First-principles data

Formula, System, Theory, Remark, Result
*MoO₃ → *MoO₂ + *O over Mo(111), -, r²SCAN+rVV10//rev-vdW-DF2, the same calculation in rev-vdW-DF2 missed its lab check, activation barrier from the adsorbed reactant 0.75 eV; energy of the transition state relative to the gas-phase reactant -7.61 eV
reaction Pt(CH₂CHCH₂)₂* → Pt(CH₂CHCH₂)* + CH₂CHCH₂* on Si-terminated PtSi(011) (axes b < a < c), -, rev-vdW-DF2, this method missed its lab check, activation barrier from the adsorbed reactant 0.56 eV; energy of the transition state relative to the gas-phase reactant -3.32 eV
the reaction Al(CH3CH(CH2)CH3)2(dmap)* → Al(CH3CH(CH2)CH3)2* + dmap* on Al-terminated θ-CuAl2(001), dmap: 1-dimethylamino-2-propoxide, r²SCAN+rVV10//rev-vdW-DF2, "the same calculation in rev-vdW-DF2 missed its lab check; the barrier may be too low, as DFT didn't follow the whole path; DFT didn't follow the whole path", activation barrier from the adsorbed reactant 0.88 eV; energy of the transition state relative to the gas-phase reactant -0.86 eV
the reaction SiIN(C(CH3)(NCH3))(CH3)* → SiN(C(CH3)(NCH3))(CH3)* + I* on Si-terminated CoSi2(111), -, r²SCAN+rVV10//rev-vdW-DF2, the same calculation in rev-vdW-DF2 missed its lab check, activation barrier from the adsorbed reactant 0.72 eV
the reaction CH2CCH* → CH2CC* + H* on Mo/N-terminated β-Mo2N(001), -, optB88-vdW//rev-vdW-DF2, the same calculation in rev-vdW-DF2 missed its lab check; the program warned about an electronic state, activation barrier from the adsorbed reactant 0.32 eV
reaction Si2* → 2 Si* on Ru/Si-terminated CsCl-type RuSi(110), -, RPBE//rev-vdW-DF2, -, activation barrier from the adsorbed reactant 0.82 eV
*CF₃C(O)CHC(CF)O → *CC(O)CHC(CF₃)O + *F over Ru(0001), -, r²SCAN+rVV10//rev-vdW-DF2, the same calculation in rev-vdW-DF2 missed its lab check, activation barrier from the adsorbed reactant 0.49 eV
"loss of one O atom from adsorbed MoOCl₄ to the surface, forming MoCl₄* and O*, on Si-terminated Mo₅Si₃(110)", -, rev-vdW-DF2, this method missed its lab check; it probably has a faster way to split; further bonds break past the saddle, activation barrier from the adsorbed reactant 0.32 eV; energy of the transition state relative to the gas-phase reactant -3.16 eV
reaction HiPr-amd* → iPr-amd* + H* on Al/Ni-terminated NiAl(110), "HiPr-amd: N,N'-diisopropylacetamidine, iPr-amd: N,N'-diisopropylacetamidinate", optB88-vdW//rev-vdW-DF2, the same calculation in rev-vdW-DF2 missed its lab check, activation barrier from the adsorbed reactant 0.67 eV; energy of the transition state relative to the gas-phase reactant -0.89 eV
SiH₂(CH₃)₂* → SiH₂CH₃* + CH₃* on Cu(111), -, RPBE//rev-vdW-DF2, "only an estimate, as no saddle converged; the reactant is unbound in this method, so this means little", activation barrier from the adsorbed reactant 1.14 eV
Ru(CO)₂(a) → Ru(CO)(a) + CO(a) at the Al-terminated RuAl(100) surface, -, r²SCAN+rVV10//rev-vdW-DF2, the same calculation in rev-vdW-DF2 missed its lab check, activation barrier from the adsorbed reactant 2.22 eV
dissociation of adsorbed Ta(N(CH₃)₂)5 into adsorbed Ta(N(CH₃)₂)4 and N(CH₃)₂ on Si-terminated TaSi₂(101̄2), -, RPBE//rev-vdW-DF2, "the reactant is unbound in this method, so this means little", activation barrier from the adsorbed reactant 1.08 eV